Calculated properties

Formula; Symmetry; Case; Functional; Remark; Result
PtCoSr₂O₆; I4/m, no. 87; -; MACE-MPA-0 (machine-learned potential); doubtful: it relaxed to a cell whose proportions differ from the given one's by over 8%; lowest optical phonon at the zone centre (negative if imaginary) 52.68 cm⁻¹
HBiSe₂O₆; -; 2D form; HSE06; -; "computed widest gap near the Fermi level 5.200 eV; computed gap between filled and empty levels 5.200 eV"
Ca2Mg3Ga; R-3m; neutral Mg vacancy, 24-atom cell, from the pure elements; HSE06; doubtful: it includes the strain energy of another functional's geometry; formation energy 0.93 eV
AgPdSr; Imma, no. 74; -; HSE12; -; density of states within about 0.4 eV of the Fermi level 0.244 states/eV per atom
HgSn₂S₃; I4/mmm, no. 139; neutral tin-on-sulfur antisite (next to 4 Hg and 2 Sn), 30-atom supercell, referenced to the pure elements; HSE06; doubtful: it includes the strain energy of another functional's geometry; formation energy -0.32 eV
La4InTe3; I4/mmm; (100) surface, 12.8 Å film; r2SCAN+SOC; -; work function 3.08 eV
(101̄0) InNi₂Y surface; P6₃/mmc, no. 194; 7.5 Å thin film; HSE12s; -; density of states within about 0.2 eV of the Fermi level 0.565 states/eV per atom
Sc6FeSe2; P-62m; (10-10) surface, 12.7 Å film; vdW-DF3-opt2; -; work function 3.39 eV
Ni2Ge; P63/mmc; Zn substituting for Ge, 1 in 12; r2SCAN+SOC; -; density of states within about 0.4 eV of the Fermi level 0.554 states/eV per atom
Ni₂Pd₂Pt₄Fe₂CoMn; Pm, no. 6; -; PBEsol; -; volume 13.2 Å³ per atom
Ni₂LiIO₆; R3, no. 146; neutral nickel-on-iodine antisite, supercell size: 40 atoms; SCAN+rVV10; -; "computed widest gap near the Fermi level 0.925 eV; computed gap between filled and empty levels 0.587 eV"
NdNi2Ge2; I4/mmm; -; HSE12; -; net magnetic moment 0.92 μB per atom
hexagonal VB₂; -; substitutional hafnium impurity at the vanadium site, 1/8 substitution; PET-OMAD-S (machine-learned potential); -; substitution energy -0.04 eV
PVS₄; C2/m, no. 12; -; LDA; -; computed band gap 0.00 eV
(110) NiRu₄Zr₅ surface; P4/mmm, no. 123; 4.5 Å thin film; HSE12s; doubtful: it includes the strain energy of another functional's geometry; surface energy 2.03 J/m²
L12 Co₃Ta; -; substitutional arsenic impurity at the tantalum site, 1/8 substitution; r2SCAN+SOC; -; substitution energy 1.46 eV
W₂N₃; Cm, no. 8; substitutional manganese impurity at the tungsten site (site 1 of 3), 1/12 substitution; r2SCAN; -; substitution energy 1.94 eV
Ba₃O; Cmme, no. 67; -; PBEsol; -; volume 51.3 Å³ per atom
TiPt₄Si₃; Cmm2, no. 35; -; HSE06; doubtful: the cells may differ in a second way, such as a distortion that only some of them made, so their differences needn't come from the stated change; density of states within about 0.4 eV of the Fermi level 0.203 states/eV per atom
ordered Ba₀.₇₅Ca₀.₂₅Se; Cmmm, no. 65; -; PBEsol; -; formation energy -2.02 eV per atom
HfTi2Ga2; P4/mbm; Hg substituting for Ga, 6.25% Hg; r2SCAN+SOC; doubtful: the cells may differ in a second way, such as a distortion that only some of them made, so their differences needn't come from the stated change; density of states within about 0.4 eV of the Fermi level 0.950 states/eV per atom
TaZrTiSe₆; R3, no. 146; 2D form, 1L; r2SCAN+rVV10; -; work function 5.16 eV
(001) AlV₄Se₈ surface; F4̄3m, no. 216; 10.1 Å thin film; PBEsol; -; surface energy 0.35 J/m²
(010) alpha-LiN₃ surface; -; 6.6 Å thin film; r2SCAN+rVV10; -; surface energy 0.35 J/m²